TPSS run on GaAl4Sb5 (I-4m2) (remark: doubtful: it includes the strain energy of another functional's geometry) finished: formation enthalpy = -0.12 eV/atom
r2SCAN+rVV10 run on Cl₂PtTe (P2₁/m, no. 11) finished: formation enthalpy = -0.63 eV/atom
LAK run on AlH₂Na (Cmcm, no. 63) (remark: doubtful: it includes the strain energy of another functional's geometry) finished: formation enthalpy = -0.18 eV/atom
r2SCAN run on MgNb₂Sc (P4/mmm, no. 123) finished: formation enthalpy = 0.21 eV/atom
PET-OMAD-S (machine-learned potential) run on Ge₄S₃Se₂Sr (Immm, no. 71) finished: formation enthalpy = -0.57 eV/atom
RPA@r2SCAN run on NiRuSn₄ (R3̄m, no. 166) finished: formation enthalpy = -0.15 eV/atom
MS0 run on Ba₂CaMg₆Sb₆ (P3̄1m, no. 162) (remark: doubtful: it includes the strain energy of another functional's geometry) finished: formation enthalpy = -0.79 eV/atom
r2SCAN+D3(BJ) run on Al₂B₂GaN₅ (Cm, no. 8) (remark: doubtful: it includes the strain energy of another functional's geometry) finished: formation enthalpy = -1.08 eV/atom
HSE06 run on ordered Hf₀.₂₅Zr₀.₇₅ (Pmm2, no. 25) (remark: doubtful: it includes the strain energy of another functional's geometry) finished: formation enthalpy = 0.02 eV/atom
r2SCAN+SOC run on ordered IrSbTe₀.₂₅Se₀.₇₅ (R3, no. 146) (remark: doubtful: it includes the strain energy of another functional's geometry) finished: formation enthalpy = -0.49 eV/atom
LDA run on CuLiZr₄ (Cmmm, no. 65) (remark: doubtful: it includes the strain energy of another functional's geometry) finished: formation enthalpy = 0.02 eV/atom
PBEsol run on AlPtW₆ (Pm3̄, no. 200) finished: formation enthalpy = -0.07 eV/atom